DFT results

bare NiSi (010) substrate (Pnma axes, b < a, c), surface Ni atom (bonded to 4 Si, and to Mo of the adsorbate; 0.1 Å above the adsorbate-free surface's top heavy atom) beside reacted Mo(CO)6 (split into C5MoO5 (on Ni and Si) and CO (on Ni)), coverage 0.89 × 10¹⁴ cm⁻²
functional: PBEsol ΔSCF on r²SCAN+rVV10 geometries
remark: its lab check passed, but had no case like this; the thin slab distorts; the surface is metastable, as it has a lower form; other products may be lower
XPS chemical shift of Ni 2p3/2 from the substrate component: -0.77 eV